DFT results

## Ca2Hg7(0001) surface (P-3m1)
RPBE results
remark: relaxed again to a volume 13% larger than its try's
E_ads(H) from RPBE: 0.60 eV

## AlTi3N4(100) surface (Pm-3m)
RPBE results
E_ads(H) from RPBE: -0.601 eV

## Hf10Ga3Sb3(001) surface (Fmm2), slab: large
RPBE results
E_ads(H) from RPBE: -0.96 eV

## post-perovskite CaIrO3(130) surface
RPBE results
E_ads(H) from RPBE: -0.72 eV
CH3 adsorption energy (RPBE): 0.27 eV
H adsorption energy minus CH3 adsorption energy (RPBE): -0.99 eV

## Au (Fm-3m), (111) surface, slab: large
RPBE results
E_ads(H) from RPBE: 0.30 eV
E_ads(Cl) from RPBE: 0.18 eV
ΔE_H* − ΔE_Cl* (RPBE): 0.12 eV

## Hf5N4(001) surface (I4/m), slab: large
RPBE results
E_ads(H) from RPBE: -0.39 eV

## Ag2Te2S (C2/m), (001) surface
RPBE results
remark: relaxed again to a c axis 28% longer than its try's
E_ads(H) from RPBE: 0.10 eV
OH adsorption energy (RPBE): 1.05 eV
H adsorption energy minus OH adsorption energy (RPBE): -0.95 eV

## HoPtGe(101) surface (Pnma)
RPBE results
E_ads(H) from RPBE: -0.33 eV
E_ads(S) from RPBE: -1.82 eV
ΔE_H* − ΔE_S* (RPBE): 1.48 eV

## FeIr4 (I4/m), (121) surface
RPBE results
E_ads(H) from RPBE: -0.423 eV
CO adsorption energy (RPBE): -1.85 eV
H adsorption energy minus CO adsorption energy (RPBE): 1.43 eV

## ZrNi2Si2(001) surface (I4/mmm), slab: large
RPBE results
E_ads(H) from RPBE: -0.52 eV

## Sc3Ni2In3 (P-62m)
RPBE results
E_ads(H) from RPBE: -0.756 eV
CO adsorption energy (RPBE): -1.55 eV
H adsorption energy minus CO adsorption energy (RPBE): 0.79 eV

## Mg2PdAg (P4/mmm)
RPBE results
E_ads(H) from RPBE: 0.093 eV
CO adsorption energy (RPBE): -0.35 eV
H adsorption energy minus CO adsorption energy (RPBE): 0.44 eV